DFT results

diamond cubic Si, (N_Si + Ge_Si) complex, charge 0, spin 1/2, about C3v symmetry, nucleus: Si with 4 Si at 2.35 to 2.36 Å, 7.8 Å from the atom with the most spin, mean of 3 alike by r2SCAN on HSE06 geometries (remark: sensitive to the k-mesh) -> spin density integrated over the atom's Voronoi cell 0.004 electrons